Calculated properties

rev-vdW-DF2 gives a two-dimensional (2D) nanosheet of orthorhombic SnPbO2 (Imma) (2 layers) a cleavage energy E_cl of 0.35 J m-2.
PBE+D3(BJ) predicts that a two-dimensional (2D) nanosheet of rhombohedral ZrLaBr2 (R3m) (3 layers) has a cleavage energy E_cl of 0.34 J m-2.
PBE+D3(BJ) predicts that a two-dimensional (2D) nanosheet of monoclinic Sn2Zn2Se3Te3 (Cm) (2 layers) has a cleavage energy E_cl of 0.36 J m-2.
rev-vdW-DF2 predicts that a two-dimensional (2D) nanosheet of rhombohedral Tl2O (R-3m) (2 layers) has a cleavage energy E_cl of 0.30 J m-2.
PBE+D3(BJ) gives a sheet of Ag4BrClI2 (I4mm) (1 layer) a cleavage energy E_cl of 0.34 J m-2.
SevenNet-0+D3(BJ) (machine-learned potential) predicts that a two-dimensional (2D) nanosheet of monoclinic ZrHf2S2Se4 (Cm) (2 layers) has a cleavage energy E_cl of 0.44 J m-2.
PET-MAD-S 1.6+D3(BJ) (machine-learned potential) gives a two-dimensional (2D) nanosheet of rhombohedral WSSe (R3m) (2 layers) a cleavage energy E_cl of 0.52 J m-2.
PET-MAD-S 1.6+D3(BJ) (machine-learned potential) predicts that a sheet of BiSb3Se4Te2 (Pm) (2 layers) has a cleavage energy E_cl of 0.34 J m-2.
r²SCAN+D3(BJ) gives a two-dimensional (2D) nanosheet of monoclinic AlSe (C2/m) (4 layers) a cleavage energy E_cl of 0.24 J m-2.
PET-MAD-S 1.6+D3(BJ) (machine-learned potential) gives a two-dimensional (2D) nanosheet of monoclinic Zr2Hf3S10 (C2/m) (2 layers) a cleavage energy E_cl of 0.35 J m-2.
PET-MAD-S 1.6+D3(BJ) (machine-learned potential) gives a two-dimensional (2D) nanosheet of beta-InSe (3 layers) a cleavage energy E_cl of 0.30 J m-2.
LDA predicts that a two-dimensional (2D) nanosheet of hexagonal BN (P-6m2) (1 layer) has a cleavage energy E_cl of 0.16 J m-2.
PET-OMAD-S+D3(BJ) (machine-learned potential) gives a two-dimensional (2D) nanosheet of rhombohedral MoSeTe (R3m) (3 layers) a cleavage energy E_cl of 1.04 J m-2.
PET-MAD-S 1.6+D3(BJ) (machine-learned potential) predicts that a sheet of InGaSe2 (R3m) (1 layer) has a cleavage energy E_cl of 0.30 J m-2.
PET-OMAD-S+D3(BJ) (machine-learned potential) predicts that a two-dimensional (2D) nanosheet of rhombohedral In2SeS (R3m) (4 layers) has a cleavage energy E_cl of 0.55 J m-2.
PET-OMat-S+D3(BJ) (machine-learned potential) predicts that a sheet of SnPtS2Se2 (Pm) (2 layers) has a cleavage energy E_cl of 0.50 J m-2.